Simulation summary

Within r2SCAN+rVV10, a free-standing (001) film of 6 cation layers cut from polar orthorhombic (Pca21) Hf0.5Zr0.5O2 (polar axis c, Hf and Zr in alternate planes, at -3% biaxial strain, with 1 × (OH⁻ added on the positive face and H⁺ added on the negative face) per 25 Å² cell) (remark: not checked against measurements) is found to have an avg. O bond length (O CN = 2, positive polar face) of 1.99 Å, a mean Bader charge of 2-coordinate oxygen at the positively polarised face of -1.28 e, an avg. O bond length (O CN = 4, positive polar face) of 2.18 Å, a mean Bader charge of 4-coordinate oxygen at the positively polarised face of -1.35 e, a mean length of the bonds from OH to its 2 coordinating metal ions at the positive polar termination of 2.20 Å and a mean q_Bader of OH bound to 2 cations (P+ surface) of -0.70 e.